Computed values

At the r2SCAN+SOC level, Mg2RhSr (R3m, #160) shows a density of states within about 0.2 eV of the Fermi level of 0.459 states/eV per atom and a mean Fermi velocity of 5.307 10⁵ m/s.
At the DFT-PBEsol level, a (11-20) slab of CY2 electride (R-3m, #166) (7.1 Å film) shows a density of states within about 0.2 eV of the Fermi level of 0.916 states/eV per atom.
According to DFT (r2SCAN), AlOTi3 (Cmcm, #63) has a density of states within about 0.2 eV of the Fermi level of 0.568 states/eV per atom.
According to hybrid DFT (HSE06), the (110) surface of MgYPt2 (P4/mmm) (7.3 Å film) (remark: doubtful) has a density of states within about 0.2 eV of the Fermi level of 0.250 states/eV per atom.